DFT results

With DFT-r2SCAN, we obtain for Mg<sub>3</sub>Pd<sub>4</sub>Ga<sub>7</sub> (#12) an avg. Bader vol. (Mg) of 6.5 Å3, an avg. Bader vol. (Pd) of 22.6 Å3 and an avg. Bader vol. (Ga) of 18.5 Å3.

Calculations on Rb<sub>2</sub>Pu<sub>3</sub>Se<sub>6</sub> (#12) with r2SCAN+rVV10 yield an avg. Bader vol. (Rb) of 29.5 Å3, an avg. Bader vol. (Pu) of 21.1 Å3 and an avg. Bader vol. (Se) of 38.6 Å3.

Calculations on CaPt<sub>4</sub>P<sub>6</sub> (#15) with DFT-r2SCAN yield an avg. Bader vol. (Ca) of 12.9 Å3, an avg. Bader vol. (Pt) of 20.6 Å3 and an avg. Bader vol. (P) of 15.4 Å3.

With r2SCAN+U, we obtain for CoRhTeO<sub>6</sub> (#163) an avg. Bader vol. (Co) of 9.4 Å3, an avg. Bader vol. (Rh) of 10.9 Å3, an avg. Bader vol. (Te) of 8.8 Å3 and an avg. Bader vol. (O) of 11.7 Å3.

With DFT-r2SCAN, we obtain for K<sub>3</sub>CmV<sub>2</sub>O<sub>8</sub> (#11) an avg. Bader vol. (K) of 19.0 Å3, a Bader basin volume averaged over Cm sites of 17.0 Å3, an avg. Bader vol. (V) of 7.4 Å3 and an avg. Bader vol. (O) of 16.4 Å3.

With DFT-r2SCAN, we obtain for Ti4CoRh3 (P4/mmm) an avg. Bader vol. (Ti) of 9.7 Å3, an avg. Bader vol. (Co) of 16.4 Å3 and an avg. Bader vol. (Rh) of 20.0 Å3.

Calculations on PuSnCl<sub>5</sub> (#11) with r2SCAN+rVV10 yield an avg. Bader vol. (Pu) of 19.9 Å3, an avg. Bader vol. (Sn) of 22.0 Å3 and an avg. Bader vol. (Cl) of 29.3 Å3.

With DFT-r2SCAN, we obtain for KLi2SrH5 (P4/mmm) an avg. Bader vol. (K) of 21.0 Å3, an avg. Bader vol. (Li) of 3.9 Å3, an avg. Bader vol. (Sr) of 19.1 Å3 and an avg. Bader vol. (H) of 15.3 Å3.

With DFT-r2SCAN, we obtain for ScGa<sub>7</sub> (#225) an avg. Bader vol. (Sc) of 11.6 Å3 and an avg. Bader vol. (Ga) of 18.4 Å3.

Calculations on Au3SiP7 (P21/m) with DFT-r2SCAN yield an avg. Bader vol. (Au) of 21.4 Å3, an avg. Bader vol. (Si) of 11.5 Å3 and an avg. Bader vol. (P) of 17.8 Å3.

Calculations on Y<sub>12</sub>MgNi<sub>6</sub> (#204) with DFT-r2SCAN yield an avg. Bader vol. (Y) of 21.3 Å3, an avg. Bader vol. (Mg) of 40.2 Å3 and an avg. Bader vol. (Ni) of 26.3 Å3.

With DFT-r2SCAN, we obtain for Eu6NpO12 (R-3) an avg. Bader vol. (Eu) of 15.4 Å3, an avg. Bader vol. (Np) of 14.3 Å3 and an avg. Bader vol. (O) of 14.5 Å3.